Computed values

With the study of a defect (r²SCAN+rVV10, against HSE06's band edges, with one trapped carrier's self-interaction removed), we obtain for the Bi_{Te} defect in cubic MgCd₃Te₄ (P4̄3m) a defect formation enthalpy at mid-gap EF under the growth conditions most favourable to the defect of 1.11 eV.
Calculations on the (001) surface of YRu2SiC (Cmcm) with r²SCAN+rVV10 yield a surface energy γ of 2.52 J m-2.
Calculations on Ba3IrN3 (P63/m) with r2SCAN yield a maximum local magnetic moment of 0.18 μB, a μ_0M_s of 0.00 T, a modulus of the electron spin polarization P(EF) of 0.00 % and an energy advantage of parallel spin alignment over the best alternative arrangement of -21 meV per magnetic atom.
With RPBE, we obtain for tetragonal Cd₃ZnS₄(102) (I4̄2m) a H adsorption energy (RPBE) of 1.22 eV.
Calculations on orthorhombic InAsSe (Pnma) with HSE06 with spin-orbit coupling where it matters, at 300 K yield a density of states effective mass of holes calculated with the HSE06 hybrid functional of 1.18 mₑ.
Calculations on cubic Sc₃Al₅O₁₂ (Ia3̄d) with LDA yield an average volume per atom of 9.6 A^3/atom.
Calculations on tetragonal CaPtGa₃ (I4mm) with r2SCAN yield a magnetic moment of 0.00 μ_B/atom.
Calculations on Cu3AsSe3S (Cm) with r2SCAN yield a magnetic moment of 0.00 μ_B/atom.
With HSE06 with spin-orbit coupling where it matters, at 300 K, we obtain for cubic Mg₄Te₃S (P4̄3m) a density of states effective mass of holes calculated with the HSE06 hybrid functional of 1.57 mₑ.
With r2SCAN, we obtain for cubic Sc₄Co₃Ru (Im3̄m) (elements: metals) a minimum site-exchange energy of two unlike atoms of -0.07 eV.
Calculations on rhombohedral tricalcium tungstate (R3) with r²SCAN+rVV10 yield a magnetic moment of 0.00 μ_B/atom.
Calculations on tetragonal Cu₃VS₄ (I4̄2m) with r²SCAN+rVV10 yield a magnetic moment of 0.00 μ_B/atom.
With r²SCAN+rVV10, we obtain for Y(SH)2Cl (P21/m) an average volume per atom of 18.3 A^3/atom.
With r2SCAN, we obtain for cubic V₆GaSi (Pm3̄) a G-modulus of 77 GPa and an E-modulus of 203 GPa.
With r2SCAN, we obtain for orthorhombic Sr₂GaN(011) (Cmcm) an E_vac − EF of 2.22 eV.
With a search for surface states (r²SCAN+rVV10), we obtain for orthorhombic BaCu₂Te₂ (Pnma) (remark: may differ on a face or cut of like energy) a theoretical extension of empty surface states into the gap from the conduction band edge of 0.00 eV, a theoretical in-gap extent of occupied surface states above the bulk VBM of 0.00 eV and a theoretical part of the energy gap Eg taken up by surface states of 0.00 eV.
With PBEsol, we obtain for Zr3SiO8 (I-42m) (compare: elements) a PBEsol band gap of 3.99 eV.
Calculations on the (111) surface of Tl2Ir2O7 (Fd-3m) with r2SCAN yield a surface energy γ of 1.22 J m-2.
Calculations on rhombohedral Ba₂CuO₂Br (R3̄m) with r2SCAN yield a density ρ of 4.77 g/cc, an energy above the convex hull of competing phases of -33 meV/atom and an energy of cohesion of 4.75 eV atom⁻¹.
Calculations on orthorhombic MgMn₄O₈ (Imm2) with HSE06 yield a magnetic moment of 0.00 μ_B/atom.
Calculations on tetragonal Ga₂GeSe (I4̄2d) with derived from a search for surface states (r²SCAN) yield a fraction of the bulk semilocal band gap retained at the surface of 96 %.
With r²SCAN+rVV10, we obtain for tetragonal Tb₂AgZn (P4/mmm) a density ρ of 8.98 g/cc, an energy above the convex hull of competing phases of 1 meV/atom and an electronic DOS g(EF) of 0.75 per eV per atom.
Calculations on calcium magnesium metasilicate diopside with GW (G0W0 from r²SCAN) yield a theoretical E_gap of 8.52 eV.
Calculations on Cd4OF6 (P42/nmc) with r2SCAN yield a self-trapped hole (STH) level above Ev of 1.85 eV and a hole self-trapping energy of 0.80 eV.